Q: What does r²SCAN+U give for Cr₄Mn₃O₁₂ in R3c, no. 161?
A: The magnetic moment is 1.11 μB/atom.

Q: What does r²SCAN+rVV10 give for Br₄Sn in P2₁/c, no. 14?
A: The density is 4.11 g/cm³, the E_hull (compound itself excluded from the hull) is -157 meV atom⁻¹ and the cohesive energy E_c is 2.62 eV atom⁻¹.
As measured, it has a density of 3.7 g/cm³ (298 K) and a cohesive energy of 2.28 eV per atom (heats of formation).

Q: What does DFT (r2SCAN) give for NaLuTe2 in P63/mmc?
A: The density is 5.99 g/cm³ and the cohesive energy E_c is 3.95 eV atom⁻¹.

Q: What does r²SCAN+U give for ilmenite-type MnNiO₃ in R-3, no. 148?
A: The formation energy is -1.66 eV atom⁻¹.

Q: What does HSEsol give for Ag₂Cl₄Pd in C2/m, no. 12?
A: The formation energy is -0.61 eV atom⁻¹.

Task: estimate the r²SCAN linear response result for Cu₂O₃Sr in Cmmm, no. 65.
Answer: spin-wave bandwidth (linear response) 424 meV, paramagnetic Curie temperature θ_p from linear-response theory -304 K and spin-wave velocity (linear response) 223.5 km/s

Q: What does DFT (r2SCAN) give for Cl₁₀Cu₃Mn₂ in C2/m, no. 12?
A: The magnetic moment is 0.47 μB/atom.

Q: What does r²SCAN+rVV10 give for LiO₃ in Imm2, no. 44?
A: The magnetic moment is 0.00 μB/atom.